First-principles data

| Crystal | Symmetry | System | Method | Remark | Formation energy E_f [eV] |
|---|---|---|---|---|---|
| C15 KBi2 | - | neutral vacancy on the bismuth sublattice, 24-atom host supercell, Bi-rich regime | PET-OMat-S (machine-learned potential) | - | 0.5 |
| NiPS3 | C2/m | neutral vacancy on the sulfur sublattice (site 2 of 2), 30-atom simulation cell, with respect to the elemental phases | rVV10 | - | 1.2 |
| Ag2AlGaTe4 | I-4 | neutral vacancy on the aluminum sublattice, 32-atom simulation cell, with respect to the elemental phases | LDA | doubtful: it includes the strain energy of another functional's geometry | 2.9 |
| GeSi5N8 | I-4 | neutral vacancy on the silicon sublattice (site 2 of 2), 28-atom simulation cell, with respect to the elemental phases | MS2 | doubtful: it includes the strain energy of another functional's geometry | 9.2 |
| cubic Cs3AlF6 | Fm-3m | neutral Cs vacancy (6-fold site), 40-atom cell, from the pure elements | r2SCAN | doubtful: the cells may differ in a second way, such as a distortion that only some of them made, so their differences needn't come from the stated change | 6.1 |
| HfNbC2 | P4/mmm | neutral vacancy on the niobium sublattice, 32-atom simulation cell, with respect to the elemental phases | rev-vdW-DF2 | doubtful: it includes the strain energy of another functional's geometry | 6.2 |
| GaBP2 | R3m | neutral Ga-on-B antisite, 28-atom cell, from the pure elements | PBEsol | - | -0.8 |
| CdZn2O3 | Cmc21 | neutral vacancy on the cadmium sublattice, 24-atom simulation cell, with respect to the elemental phases | MACE-MPA-0+D3(BJ) (machine-learned potential) | - | 4.1 |
| In2GaAlO6 | P-6m2 | neutral vacancy on the oxygen sublattice (next to 1 Ga and 3 In), 30-atom simulation cell, with respect to the elemental phases | MACE-MPA-0 (machine-learned potential) | - | 4.8 |
| demicheleite-(Cl) (BiSCl) | Pnma | neutral vacancy on the sulfur sublattice, 24-atom simulation cell, with respect to the elemental phases | PBE+D3(BJ) | - | 1.7 |
| rutile SnO2 | P42/mnm | neutral O vacancy, 24-atom cell, Sn-rich | PET-MAD-S 1.6+D3(BJ) (machine-learned potential) | - | 2.4 |
| MoSi3C4 | Cm | neutral silicon on the carbon site (site 8 of 8), 32-atom simulation cell, with respect to the elemental phases | PBE | - | 3.2 |
| half-Heusler MgCuSn | - | neutral boron interstitial, 24-atom simulation cell, with respect to the elemental phases | revTPSS | doubtful: it includes the strain energy of another functional's geometry | 2.8 |
| Zn2InAl3O8 | P1 | neutral O vacancy (site 8 of 8), 28-atom cell, from the pure elements | PBE | - | 3.9 |
| ε-FeSi | - | neutral silicon on the iron site, 32-atom host supercell, Fe-rich regime | PBE | doubtful: it includes the strain energy of another functional's geometry | 2.8 |
| GaAl7N8 | Pmm2 | neutral vacancy on the aluminum sublattice (site 2 of 5), 32-atom simulation cell, with respect to the elemental phases | MACE-MPA-0 (machine-learned potential) | - | 8.3 |
| WReO6 | P4/mmm | neutral tungsten on the rhenium site, 32-atom simulation cell, with respect to the elemental phases | PBE | doubtful | -2.2 |
| Si2CGe | P3m1 | neutral Si-on-Ge antisite (site 1 of 2), 32-atom cell, from the pure elements | PET-OMat-S (machine-learned potential) | - | -0.3 |
| Sc7InN8 | C2/m | neutral lithium interstitial, 32-atom simulation cell, with respect to the elemental phases | PBE | - | 2.6 |
| CdSnO3 | R32 | neutral vacancy on the tin sublattice, 30-atom simulation cell, with respect to the elemental phases | PBEsol | - | 10.5 |
| In5P3As2 | Cm | neutral P vacancy (site 1 of 2), 30-atom cell, from the pure elements | PBEsol | - | 2.5 |
| GeSb2Se2Te2 | R3m | neutral lithium interstitial, 28-atom simulation cell, with respect to the elemental phases | PBE | doubtful: it includes the strain energy of another functional's geometry | -0.8 |
| Zr3Ti2Si3 | P63/mcm | neutral silicon interstitial, 32-atom simulation cell, with respect to the elemental phases | SevenNet-l3i5 (machine-learned potential) | - | 0.4 |
| Hf3S2Se2Te2 | - | neutral vacancy on the hafnium sublattice (next to 1 S, 3 Se and 2 Te) in a sheet, 27-atom simulation cell, with respect to the elemental phases | PBEsol | - | 5.7 |